## Si(100)-(2×1), with one H on each dimer atom, after replacing 6.8 H per nm² by F, 1.18 nm² cell
r2SCAN+rVV10 results
number of broken back bonds in the cell: 0.0